First-principles data

| Compound | Case | Theory | Remark | Result |
|---|---|---|---|---|
| clean W(110) surface | inhibitor layer of trimethoxy(propyl)silane (bound by Si(nPr)(OMe)3 → SiC5H13O2* + CH2O* + ½ H2), 1.48 nm² surface unit cell | RPBE//r²SCAN+rVV10 | r2SCAN+rVV10 missed its lab check on layers' densities and losses; its electronic state is in doubt | reaction energy per added molecule (from 1.3 to 2 per nm²) 2.10 eV; reaction energy per added molecule (from 2 to 2.7 per nm²) 4.05 eV |
| a-Al$_2$O$_3$ slab with 7.2 surface OH per nm² | inhibitor layer of trimethylamine (bound by NMe3 → NMe3*), 1.11 nm² surface unit cell | rev-vdW-DF2//r²SCAN+rVV10 | r2SCAN+rVV10 missed its lab check on layers' densities and losses; another form might fill its gaps; one patch of a glass that a learned potential made; the slab has a lower form; this layer may not form | reaction energy per added molecule (from 0 to 0.9 per nm²) -1.30 eV; reaction energy per added molecule (from 0.9 to 1.8 per nm²) 0.24 eV |